Compound	Space group	Case	Theory	Remark	Substitutional energy [eV]
L21 NbRu2Al	-	lead substituting for niobium (Pb_Nb), 1 in 8	r²SCAN	-	3.04
rock-salt ZrC	-	bromine substituting for carbon (Br_C), 1 in 16	r2SCAN+SOC	-	1.70
3R-CuInO2	-	niobium substituting for indium (Nb_In), 1 in 7	rSCAN	doubtful: it includes the strain energy of another functional's geometry	-0.75
Pb5Sn2S5Se2	Cm	Ga substituting for Pb (site 1 of 5), 1 in 15	PET-MAD-S 1.6 (machine-learned potential)	-	0.78
ScAg5	P4/mmm, No. 123	lithium substituting for silver (Li_Ag) (next to 9 Ag and 1 Sc), 1 in 20	MS-PBEl	doubtful: it includes the strain energy of another functional's geometry	-0.45
Ga2AsSb	P3m1, No. 156	aluminum substituting for gallium (Al_Ga) (next to 4 Sb), 1 in 16	PET-OMat-S (machine-learned potential)	-	0.02
Ga6Al2N5P3	Cm, No. 8	tin substituting for phosphorus (Sn_P) (site 3 of 3), 1 in 6	PET-MAD-S 1.6 (machine-learned potential)	-	3.82
TaMoSi	P-62m	As substituting for Si (6-fold site), 1 in 9	HSE06	-	0.52